Simulation summary

Crystal  Space group  Theory  Computed E_gap [eV]
TiHf₃  Pm3̄m, no. 221  GGA-PBEsol  0.00
ScInN₂  P3m1, no. 156  HSE06 hybrid DFT  2.53